Simulation summary

CuSr<sub>2</sub> [Fm-3m, No. 225]
functional: HSE06
remark: doubtful: the average over energy may be far from the value at the Fermi level itself, and can even change the other way
N(E) within ~0.2 eV of E<sub>F</sub>: 0.739 states/eV per atom

HfPtZn4 [P6/mmm]
functional: MS2
N(E) within ~0.2 eV of E<sub>F</sub>: 0.264 states/eV per atom

GaPdSrBa [R3m, No. 160], at a pressure of 4 GPa
functional: LDA
N(E) within ~0.2 eV of E<sub>F</sub>: 0.979 states/eV per atom
average Fermi velocity: 3.186 10⁵ m/s

Al<sub>3</sub>Ir<sub>2</sub> [I4/mmm, No. 139]
functional: PBEsol
N(E) within ~0.2 eV of E<sub>F</sub>: 0.555 states/eV per atom
direction-averaged ω<sub>p</sub>: 4.606 eV
Drude plasma frequency for light polarized in the basal plane: 5.434 eV
Drude plasma energy ħω_p along the c axis: 2.140 eV
product of resistivity and electron mean free path, averaged over directions: 10.97 10⁻¹⁶ Ω m²
in-plane ρλ product: 7.933 10⁻¹⁶ Ω m²

Zn3Ga [I4/mmm]
functional: r²SCAN
N(E) within ~0.2 eV of E<sub>F</sub>: 0.287 states/eV per atom
average Fermi velocity: 14.45 10⁵ m/s
direction-averaged ω<sub>p</sub>: 11.74 eV
Drude plasma frequency for light polarized in the basal plane: 11.79 eV
Drude plasma energy ħω_p along the c axis: 11.62 eV
product of resistivity and electron mean free path, averaged over directions: 6.036 10⁻¹⁶ Ω m²

Ti<sub>3</sub>S<sub>2</sub>Se<sub>3</sub>Te [P3m1, No. 156], strained +5.4% in shear between [11-20] and [1-100]
functional: MS-PBEl
N(E) within ~0.2 eV of E<sub>F</sub>: 0.294 states/eV per atom

ZnAgYLa [F-43m, No. 216]
functional: LDA
N(E) within ~0.2 eV of E<sub>F</sub>: 1.087 states/eV per atom
average Fermi velocity: 2.981 10⁵ m/s

ZnAg<sub>2</sub>Ti [I4/mmm, No. 139]
functional: PBEsol
N(E) within ~0.2 eV of E<sub>F</sub>: 0.503 states/eV per atom
average Fermi velocity: 4.099 10⁵ m/s
VRH shear modulus G: 32.74 GPa
Young's modulus (Voigt–Reuss–Hill average): 90.55 GPa
direction-averaged ω<sub>p</sub>: 3.877 eV
product of resistivity and electron mean free path, averaged over directions: 14.78 10⁻¹⁶ Ω m²

Ru<sub>7</sub>Ir [Fm-3m, No. 225]
functional: LDA
N(E) within ~0.2 eV of E<sub>F</sub>: 0.985 states/eV per atom

AlNb<sub>2</sub>C [R-3m, No. 166], -1.5% (0001) biaxial strain
functional: optB88-vdW
N(E) within ~0.2 eV of E<sub>F</sub>: 0.610 states/eV per atom
average Fermi velocity: 3.850 10⁵ m/s

Sc6Sn2N [Fm-3m]
functional: HSE06
N(E) within ~0.2 eV of E<sub>F</sub>: 0.748 states/eV per atom

SnAuBa [Imm2, No. 44]
functional: MS1
N(E) within ~0.2 eV of E<sub>F</sub>: 0.338 states/eV per atom

IrCrTa<sub>2</sub> [P4/mmm, No. 123]
functional: optB88-vdW
N(E) within ~0.2 eV of E<sub>F</sub>: 0.703 states/eV per atom
average Fermi velocity: 3.826 10⁵ m/s

ordered YHf<sub>0.5</sub>Ti<sub>1.5</sub>Ir<sub>2</sub> [C222, No. 21]
functional: r²SCAN
N(E) within ~0.2 eV of E<sub>F</sub>: 0.943 states/eV per atom

Al<sub>2</sub>InNAs<sub>2</sub> [Cm, No. 8]
functional: r²SCAN
N(E) within ~0.2 eV of E<sub>F</sub>: 0.036 states/eV per atom

Y4AgZn [P4/mmm]
functional: r²SCAN
N(E) within ~0.2 eV of E<sub>F</sub>: 1.294 states/eV per atom
direction-averaged ω<sub>p</sub>: 2.518 eV
Drude plasma frequency for light polarized in the basal plane: 2.736 eV
Drude plasma energy ħω_p along the c axis: 2.013 eV
product of resistivity and electron mean free path, averaged over directions: 22.30 10⁻¹⁶ Ω m²
in-plane ρλ product: 20.80 10⁻¹⁶ Ω m²

WNb6Pd [I4/mmm]
functional: LDA
N(E) within ~0.2 eV of E<sub>F</sub>: 0.761 states/eV per atom

FePdPt2 [P4/mmm], -0.75% uniaxial strain along [110]
functional: LDA+SOC
N(E) within ~0.2 eV of E<sub>F</sub>: 1.210 states/eV per atom
highest spin magnetic moment among all atomic sites: 3.063 μB
maximum absolute site-resolved orbital moment m<sub>orb</sub>: 0.089 μB

ordered Hf<sub>0.75</sub>Zr<sub>0.25</sub>N [Cmmm, No. 65]
functional: r2SCAN+rVV10
N(E) within ~0.2 eV of E<sub>F</sub>: 0.300 states/eV per atom

Ti2VSi3 [Amm2], +1.6% biaxial strain in the (100) plane
functional: LDA
N(E) within ~0.2 eV of E<sub>F</sub>: 0.704 states/eV per atom

Al<sub>4</sub>TaHf [F-43m, No. 216], keeping the HfZrAl<sub>4</sub> lattice
functional: SCAN
N(E) within ~0.2 eV of E<sub>F</sub>: 0.471 states/eV per atom

Ta2VRh [P4/mmm]
functional: PBEsol
N(E) within ~0.2 eV of E<sub>F</sub>: 0.852 states/eV per atom
average Fermi velocity: 3.369 10⁵ m/s
VRH shear modulus G: 67.37 GPa
Young's modulus (Voigt–Reuss–Hill average): 184.4 GPa
elastic constant C<sub>11</sub>: 294.4 GPa
elastic constant C<sub>12</sub>: 221.9 GPa

LuCu4In [F-43m], +3.6% biaxial strain in the (001) plane
functional: OFR2
N(E) within ~0.2 eV of E<sub>F</sub>: 0.118 states/eV per atom
E<sub>strain</sub>: 21.58 meV atom⁻¹
average in-plane stress (σ<sub>xx</sub> + σ<sub>yy</sub>)/2 (tensile > 0): 6.261 GPa

Sc<sub>2</sub>S [P-3m1, No. 164]
functional: HSE06
N(E) within ~0.2 eV of E<sub>F</sub>: 0.817 states/eV per atom
average Fermi velocity: 2.821 10⁵ m/s

Pd<sub>2</sub>WTi<sub>3</sub> [Cmmm, No. 65], at a pressure of 3 GPa
functional: SG4
N(E) within ~0.2 eV of E<sub>F</sub>: 0.929 states/eV per atom

ordered VS<sub>0.5</sub>SeTe<sub>0.5</sub> [P3m1, No. 156]
functional: LDA
N(E) within ~0.2 eV of E<sub>F</sub>: 0.836 states/eV per atom
highest spin magnetic moment among all atomic sites: 0.000 μB

AlRu<sub>2</sub>Ta [I-4m2, No. 119]
functional: HSE06
N(E) within ~0.2 eV of E<sub>F</sub>: 0.369 states/eV per atom
average Fermi velocity: 5.651 10⁵ m/s

TiZrSn2As2 [P4mm], on the lattice of TiZrSn2Sb2
functional: r²SCAN
N(E) within ~0.2 eV of E<sub>F</sub>: 0.520 states/eV per atom

PdPt2Bi2 [R-3m], +1% biaxial strain in the (0001) plane
functional: PBEsol
N(E) within ~0.2 eV of E<sub>F</sub>: 0.439 states/eV per atom
E<sub>strain</sub>: 2.150 meV atom⁻¹
average in-plane stress (σ<sub>xx</sub> + σ<sub>yy</sub>)/2 (tensile > 0): 1.579 GPa

NbNi2 [I4/mmm]
functional: MS2
N(E) within ~0.2 eV of E<sub>F</sub>: 0.510 states/eV per atom
average Fermi velocity: 3.748 10⁵ m/s

Co<sub>2</sub>LaB<sub>2</sub> [I4/mmm, No. 139]
functional: HSE06
N(E) within ~0.2 eV of E<sub>F</sub>: 0.308 states/eV per atom

NiPtAs2 [P-3m1]
functional: WC
N(E) within ~0.2 eV of E<sub>F</sub>: 0.556 states/eV per atom
average Fermi velocity: 5.802 10⁵ m/s